DFT results

InAlB2Sb2P2 [Pmm2, no. 25] by r2SCAN+SOC -> computed energy band gap 0.0 eV
CaSr2InO [P4/mmm, no. 123] by HSE06 -> computed energy band gap 0.0 eV
GdYMn2Fe2Si4 [C222, no. 21] by SevenNet-l3i5 (machine-learned potential) -> Voigt–Reuss–Hill shear modulus 58.07 GPa, Hill Young's modulus E_H 151.5 GPa, maximum phonon frequency at Γ (simulation cell) 367.2 cm-1, mixing enthalpy with respect to I-4m2 YMnFeSi2 and I-4m2 GdMnFeSi2 -0.135 meV per atom, Poisson's ratio ν_H in the Hill approximation 0.304, polycrystalline longitudinal sound velocity 5.774 km s⁻¹
LiCo2Si [Fm-3m] by r2SCAN-L -> computed energy band gap 0.0 eV
Cd4S2SeTe [Amm2, no. 38] by PBEsol -> lowest Γ-point phonon frequency excluding acoustic modes (imaginary reported as negative) 29.60 cm-1
InGeS3 [C2/m], -3% biaxial strain in the (001) plane by rVV10 -> mean atomic volume 24 Å^3/atom
PdS2Cl6 [P-1, no. 2], at a pressure of 1 GPa by HSE06+D3 -> computed energy band gap 3.0 eV
La2In3GaAl4 [Amm2] by MACE-MPA-0 (machine-learned potential) -> incompressibility 53 GPa
Ba2MgS2Br2 [I4/mmm, no. 139], (100)-plane biaxial strain: +2% by PBEsol -> computed energy band gap 2.4 eV
TiSnPtS6 [R3, no. 146], (0001)-plane biaxial strain: -1.2% by r2SCAN+D3(BJ) (remark: without LO-TO splitting) -> highest phonon wavenumber at q = 0 (without LO–TO splitting) 345 cm-1
Cd3HgTe4 [R3m, no. 160] by LDA -> mean atomic volume 34 Å^3/atom
Cd3HgSn4S4 [Cm] by WC -> E_f -0.3 eV atom⁻¹